DFT results

C₈H₈N₂Se in P2₁/c by r²SCAN+rVV10 -> electrons per atom (filled shells, C 2p) 2.7, band centre from the valence band top (filled shells, C 2p) -5.47 eV, electrons per atom (filled shells, H 1s) 0.7, band centre from the valence band top (filled shells, H 1s) -6.36 eV, electrons per atom (filled shells, N 2p) 3.3, band centre from the valence band top (filled shells, N 2p) -6.66 eV
Cl₁₂MgMn₅ in C2/m by r²SCAN+U+rVV10 -> magnetic moment 0.28 μB per atom